[HSE06 on r2SCAN geometries] a-InGaZnO4 obtained at a quenching rate of 3 K ps⁻¹, O atom (bonded to 1 In and 3 Zn; 2.63 Å from the defect) at an O vacancy holding two H (charge 0; as two H on metals; the missing O was bonded to 3 Ga; nearest metals Ga at 1.6 Å, Ga at 2.1 Å, Ga at 2.8 Å, Ga at 2.9 Å and Zn at 3.3 Å) (remark: such values missed their lab check; a learned potential made the glass; includes a lasting rearrangement of the glass): ¹⁷O quadrupole coupling constant (C_Q) = -1.52 MHz